DFT results

According to harmonic transition-state theory on RPBE//rev-vdW-DF2, the reaction TaCl₅* + AlH₂* → TaCl₄* + AlH₂Cl* on the Al-terminated Al₃Ta(110) surface has a log10 of the forward reaction rate per site in s⁻¹ at unit coverages and 200 °C of 11.0, a log10 of the forward reaction rate per site in s⁻¹ at unit coverages and 300 °C of 11.3 and a log10 of the forward reaction rate per site in s⁻¹ at unit coverages and 400 °C of 11.4. According to harmonic transition-state theory on rev-vdW-DF2, the elementary step BH₂OC(CF₃)(CHC(CF₃)(O))* → BH₂* + hfac* over Ru(0001) (hfac: hexafluoroacetylacetonate) (remark: this method missed its lab check on barriers) has a log10(kf/s⁻¹) at 200 °C of 5.7, a log10(kf/s⁻¹) at 300 °C of 7.0, a log10(kf/s⁻¹) at 400 °C of 7.9, a log10 of the reverse rate constant in s⁻¹ at 300 °C, per site at unit coverages of 9.1 and a log10 of the fraction of gas-phase collisions with the surface that lead to reaction at 300 °C of 0.0.